At the DFT (r2SCAN) level, a B_{Al} center in Al8SbAs7 in F-43m (site 16e of an ordered alloy, neighbours 3×As and 1×Sb, ⟨d⟩ = 2.49 Å) shows a closest boron–arsenic distance, charge state 0 of 2.17 Å and a B off-site displacement, q = 0 of 0.03 Å.